{"compound": "Ge2Ga2Se5", "space_group": "P-3m1, no. 164", "method": "SCAN", "density of states within about 0.2 eV of the Fermi level [states/eV per atom]": 0.144}
{"compound": "Mn4GaAlB4", "space_group": "Cmmm", "system": "+1% biaxial strain in the (010) plane", "method": "PBEsol", "net moment [μB/atom]": 0.15}
{"compound": "Pd7Gd3BC", "space_group": "P63/mmc, no. 194", "method": "PBE+U", "lattice constant a [Å]": 5.551, "lattice constant c [Å]": 15.10}
{"compound": "NaP2BiSe6", "space_group": "P21", "method": "HSE06@PBE", "remark": "doubtful: the k-points may have missed a band edge, or a crossing of bands", "calculated smallest direct gap [eV]": 2.596}
{"compound": "B3NPAs", "space_group": "P3m1, no. 156", "method": "LDA", "volume [Å³/atom]": 10.3}
{"compound": "Bi2O3 (bismuth trioxide)", "space_group": "Fd-3m, no. 227", "system": "+1% biaxial strain in the (111) plane, other dimensions held", "method": "r²SCAN+D3(BJ)", "energy relative to the unstrained cell [meV/atom]": 0.590, "mean in-plane stress, positive in tension [GPa]": 0.886}
{"compound": "CdPbTe2", "space_group": "I4/mcm, no. 140", "system": "at 3 GPa", "method": "r²SCAN", "lattice constant a [Å]": 7.913, "lattice constant c [Å]": 7.331, "density [g/cm³]": 8.318, "mean distance to the nearest neighbour [Å]": 2.988, "shortest distance from Pb to its first shell of neighbours [Å]": 3.400, "longest distance from Pb to its first shell of neighbours [Å]": 3.956}
{"compound": "Zr2SrBaTe6", "space_group": "P-6m2, no. 187", "method": "optB88-vdW", "energy of formation [eV/atom]": -1.20}
{"compound": "LiFe3", "space_group": "Pm-3m, no. 221", "method": "PBEsol", "net moment [μB/atom]": 1.42}
{"compound": "Ba2RuNbO6", "space_group": "P4/mmm", "system": "+1% biaxial strain in the (001) plane", "method": "r²SCAN", "density of states within about 0.2 eV of the Fermi level [states/eV per atom]": 0.216, "spin polarisation near the Fermi level [%]": -71.77, "largest spin moment on one atom [μB]": 0.951}
{"compound": "15R-zinc(II) sulfide", "method": "rev-vdW-DF2", "calculated smallest direct gap [eV]": 2.158, "measured": "ZnS (sphalerite, F-43m): band gap = 3.54 eV (298 K)"}
{"compound": "Ca2Br3Cl", "space_group": "Pm", "system": "-1.2% uniaxial strain along [001]", "method": "HSE06@PBE", "calculated smallest direct gap [eV]": 5.936}